Simulation summary

SrCdBr4, sheet by hybrid DFT (HSE06) => ionisation energy 8.20 eV